Simulation summary

| Compound | Space group | Theory | Remark | Result |
|---|---|---|---|---|
| monoclinic ordered Hf<sub>0.5</sub>Zr<sub>0.5</sub>WSi<sub>2</sub> | Pm | GGA-PBEsol | - | elastic Debye temperature 436.4 K |
| tetragonal Cu<sub>2</sub>NiSiS<sub>4</sub> | I-42m | GGA-PBEsol | not the ground state | bulk modulus 95 GPa |
| TiV2Ru | F-43m | HSE | - | volume 14 Å³/atom |
| Na2YBiTe3Se | Pm | r²SCAN | without LO-TO splitting | top optical phonon 181 cm-1 |